| Formula | System | Theory | Remark | Ruthenium 3d5/2 electron binding energy below the Fermi level after calibration against a single experimental peak [eV] | Ru 3d5/2 core-level shift with respect to the substrate line [eV] | Initial-state term of ΔE$_B$(Ru 3d5/2) relative to the substrate line [eV] | Final-state relaxation term in BE(Ru 3d5/2) − BE(substrate Ru 3d5/2) [eV] |
|---|---|---|---|---|---|---|---|
| bare Ru(0001) | surface Ru atom (bonded to 9 Ru, and to O of the adsorbate; level with the adsorbate-free surface's top heavy atom) beside intact adsorbed butanal, coverage 0.99 per nm² | r2SCAN ΔSCF on r2SCAN+rVV10 geometries | its lab check passed, but had no case like this | 279.83 | -0.16 | -0.10 | -0.06 |